compound, symmetry, system, theory, remark, result
antimonselite (Sb₂Se₃), -, "oxygen substituting for selenium, at the 4c position, 3 × Sb at ⟨d⟩ = 2.76 Å", DD-RSH-CAM, a lower state may be missing, only stable charge state 0.00 e
hydroxylated (-111) face of monoclinic-phase HfO₂ with singly coordinated OH at 2.3 nm⁻² and bridging OH at 2.3 nm⁻², -, "gain peak (mostly the Si-H stretch of SiH bonded to Hf and two O) in the infrared difference spectrum (after less before, reacting groups only, field normal to the surface, 20 cm-1 line width) of the step O-H* + SiH3(NSi2H6) → O-SiH3* + disilazane, simulation cell of 1.3 nm²", r²SCAN+rVV10, such values missed their lab check in r2SCAN+rVV10; the product may have lower forms, harmonic frequency ω 2196 1/cm
5-atom tin cluster adsorbed on the α-cristobalite SiO₂(101) surface bearing 2.4 trimethylsiloxy and 2.4 OH groups per nm², -, "lowest-energy structure found, unreacted with the surface", r²SCAN+rVV10, this method missed its lab check; may include a change of the surface itself; includes a change of depth between the clusters, fragmentation energy into adsorbed clusters of 3 and 2 atoms 3.81 eV
a single Nb adatom at a close-packed step of Rh(100), -, -, transition-state theory on PBEsol, the same calculation in r2SCAN+rVV10 missed its lab check on barriers, k_terrace per path for hopping (T = 25 °C) 1.3e-07 s⁻¹; k_terrace per path for hopping (T = 100 °C) 0.00099 s⁻¹; k_terrace per path for hopping (T = 250 °C) 26 s⁻¹; k_terrace per path for hopping (T = 400 °C) 7100 s⁻¹
bare molybdenum (110) substrate, -, "band of the up-and-down vibration of H bonded to three Mo (mixed with the in-plane vibration of H bonded to three Mo; one mode per cell) at the reacting site after the step OMe* → H2C=O* + H* (earlier: OMe is adsorbed alone), simulation cell of 1.1 nm²", r²SCAN+rVV10, not checked against measurements; the product may have lower forms, IR intensity per cell with the field normal to the surface 0.5 km/mol
"substitutional carbon (C_O) near the interface in an amorphous HfO₂-on-InGaZnO₄ stack, both layers amorphous", -, 0.9 Å from interface 1 on the amorphous InGaZnO₄ side, DFT-r2SCAN, one site in one model; one charge is only metastable; includes a wider rearrangement of the stack; the same calculation in HSE06 missed its lab check, defect level (+4/+3) above EV of a-InGaZnO₄ 3.21 eV; defect level (+2/+1) above EV of a-InGaZnO₄ 4.11 eV; defect level (+2/0) above EV of a-InGaZnO₄ 2.82 eV; defect level (0/-1) above EV of a-InGaZnO₄ 3.60 eV; defect level (0/-2) above EV of a-InGaZnO₄ 2.82 eV
"amorphous mixed oxide of indium, gallium and zinc in the atomic proportions 2:3:1", -, "In atom (with a share of the trapped electrons; neighbours O at 2.15, 2.23, 2.23 and 2.38 Å; nearest metal Ga at 2.70 Å; 1.59 Å from the defect) at an O vacancy with one H 2.5 Å away (charge -1; as H on metal; the missing O was bonded to 2 In, 1 Ga and 1 Zn; the metals nearest to the vacant site are In at 1.6 Å, Ga at 1.7 Å, Zn at 2.3 Å, In at 2.6 Å and In at 3.5 Å)", DFT-r2SCAN, "such values missed their lab check, which had only other elements; a learned potential made the glass; metals trap two of the electrons, and in HSE06 such forms are almost never as stable as charge +1", ¹¹⁵In quadrupolar coupling constant C_Q -237 MHz; electric field gradient asymmetry parameter 0.67
"Sn_4 on F-terminated TiN(111), F filling every site of the next N layer", -, lowest-energy flat-lying configuration, r²SCAN+rVV10, an idealized termination, "minimum Sn–Sn distance within the cluster 2.83 Å; min. distance to a surface fluorine atom 3.15 Å; cluster net charge from Bader analysis 0.14 e; cluster net spin magnetic moment from Hirshfeld analysis 0.0 μB; E_adh (vs. isolated cluster at its as-adsorbed geometry, positive if bound) 0.63 eV"
Ru(0001) with a quarter monolayer of atomic oxygen adsorbed at hcp hollows in a (2×2) arrangement, -, "surface O atom (bonded to Ru, and to W of the adsorbate; 0.9 Å above the adsorbate-free surface's top heavy atom) beside the adsorbed product of the step WF6 → WF5* + F*, surface coverage 0.99 nm⁻²", PBEsol ΔSCF on r²SCAN+rVV10 geometries, "its lab check passed, but had no case like this; the product may have lower forms", BE(O 1s) relative to the Fermi edge with single-line experimental calibration 530.89 eV
clean C54 TiSi₂(001) surface, -, "Cl atom (bonded to Ti of the surface; one of 3 alike) of reacted WCl6 (split into Cl3W (on Si and Ti) and 3 × Cl (on Ti)), surface coverage 0.64 nm⁻²", r²SCAN ΔSCF on r²SCAN+rVV10 geometries, "not checked against measurements; the thin slab distorts; the surface is metastable, as it has a lower form; other products may be lower", "Cl 2p3/2 BE shift (after adding the work function of the surface without adsorbates, reference: Cl attached to W in WCl₆ vapor) -4.07 eV; Cl 2p3/2 BE shift, initial-state part (adsorbate-free surface WF added, reference: Cl bonded to W in gas-phase WCl₆) -2.19 eV; electronic relaxation part of the work-function-corrected chlorine 2p3/2 XPS shift vs. Cl attached to W in WCl₆ vapour (Φ of the adsorbate-free surface added) -1.88 eV"
bulk AlSb (F-43m) in which Te substitutes for 6.25% of the Sb (N_Te = 1.1×10²¹ cm⁻³), -, "periodically repeated neutral impurity, at the pure host's r2SCAN+rVV10 lattice constants, SOC not included", LAK on r²SCAN geometries, the same calculation in HSE06 missed its lab check, "calculated electron-induced band gap change in the pristine host (jellium model, equal carrier density) -0.004 eV"
TaN, No. 187, "free-standing (10-10) slab, 3.05 nm thick,, thickness: 24 atomic layers, surfaces: nonequivalent, top termination: Ta, temperature: 300 K, current direction: [0001]", PBEsol on rescaled r²SCAN geometries, not checked against measurements, ballistic conductance per unit width at E − EF = -0.2 eV 11.4 G₀/nm; ballistic conductance per unit width at E − EF = -0.1 eV 10.4 G₀/nm; ballistic conductance per unit width at E − EF = +0.1 eV 6.21 G₀/nm; ballistic conductance per unit width at E − EF = +0.2 eV 5.15 G₀/nm